First-principles data

compound & symmetry & functional & result \\
\hline
La5YIn6 & Immm & DFT-r2SCAN & shear modulus 21.6 GPa; Young's modulus of elasticity 57.0 GPa; Poisson coefficient 0.32; mass per unit volume 6.76 g/cm3; bulk modulus (K) 52.7 GPa; universal anisotropy index A^U 4.0 \\
C12H8Cu3N14O6 & P-1 & DFT-HSE06 & calculated VBM–CBM gap 2.69 eV \\
RbLi2SnF8 & P-1 & DFT-r2SCAN & density of states effective mass for electrons 8.9 m_0; effective density of states in the conduction band at 300 K 6.7e+20 cm^-3; energy separation to the next conduction band of the same spin 3.46 eV; separation between E_c↑ and E_c↓ 3.51 eV; hole eff. mass 18 m_0; DOS effective mass m*_DOS (holes) 10 m_0 \\
Pr2GaSbO7 & Imma & r2SCAN shifted to the HSE06 gap & refractive index at 589 nm for light polarized along a 2.05; RI at 589 nm (along b) 2.02; n_c(589 nm) 2.03 \\
Zr2Cu4GaAl & P-3m1 & DFT-r2SCAN & free-carrier plasma energy without interband screening 3.73 eV; lowest principal unscreened plasma frequency 3.68 eV; energy of the lowest plasmon mode 14.63 eV; solar absorptance of an opaque sample 50 %; light transmittance τ_v of a 10 nm layer 20 %; width of the photon-energy range with hyperbolic dispersion 0.00 eV \\
Fe2IrPt9 & P4/mmm & DFT-r2SCAN & atomic volume 14.8 Å^3/atom \\
NaBaBO3 & C2/m & DFT-HSE06 & calculated smallest direct gap 5.53 eV; calculated E_g (with SOC) 5.54 eV \\
K2PaTaO6 & P4mm & DFT-HSE06 & calculated VBM–CBM gap 4.94 eV \\
ScNiAuIn & F-43m & DFT-r2SCAN & atomic volume 17.2 Å^3/atom \\
LaNiPtSn2 & P21/m & DFT-r2SCAN & colour parameter L* 75; a* coordinate in CIELAB color space 0.00; b* coordinate in CIELAB colour space 9; C*_ab 9 \\
La2Ti2SiO9 & C2/m & DFT-r2SCAN & density of states effective mass for electrons 7.6 m_0; effective density of states in the conduction band at 300 K 5.2e+20 cm^-3; energy difference between the first and second conduction bands 0.27 eV; hole eff. mass 4.2 m_0; DOS effective mass m*_DOS (holes) 6.1 m_0; effective DOS N_v (T = 300 K) 3.8e+20 cm^-3 \\
Y2PtAuAl4 & Amm2 & DFT-r2SCAN & atomic volume 19.1 Å^3/atom \\
LaAu9Zn3 & C2/m & DFT-r2SCAN & ε_2^inter(0.5 eV) 113; ε_2^inter(0.75 eV) 74; ε_2^inter(1 eV) 47; ε_2^inter(1.25 eV) 34; ε_2^inter(1.5 eV) 26; ε_2^inter(2 eV) 14 \\
YZr3 & Cmcm & DFT-r2SCAN & density of states at the Fermi level 0.64 per eV per atom \\
Sc2Mg2Ir4B & I4/mmm & DFT-r2SCAN & electric field gradient V_zz at Sc -3.45 ×10²¹ V/m²; asymmetry parameter of the electric field gradient at Sc 0.00; Sc quadrupolar coupling constant C_Q (absolute value) 18.4 MHz; highest Sc NQR frequency 3.94 MHz; electric field gradient V_zz at Mg -0.10 ×10²¹ V/m²; asymmetry parameter of the electric field gradient at Mg 0.00 \\
Ti5Pd4Zn & Pmmm & DFT-r2SCAN & number of electrons in occupied 3d states per Ti atom 2.9; centre of gravity of the occupied Ti 3d states with respect to the Fermi energy -1.71 eV; number of electrons in occupied 4d states per Pd atom 9.2; centre of gravity of the occupied Pd 4d states with respect to the Fermi energy -3.83 eV; number of electrons in occupied 3d states per Zn atom 9.9; centre of gravity of the occupied Zn 3d states with respect to the Fermi energy -7.30 eV \\